## Mg in place of one Si atom 2.3 Å below the Mo/Si-terminated tetragonal MoSi2(110) surface
rev-vdW-DF2 results
vertical position of Mg above the clean surface's outermost atoms: -2.24 angstrom
off-site relaxation distance of magnesium: 0.05 angstrom
shortest Mg–Si distance: 2.58 angstrom
shortest Mg–Mo distance: 2.68 angstrom
AIM atomic charge q_Mg: 1.48 e
Δr_max (host atoms): 0.19 angstrom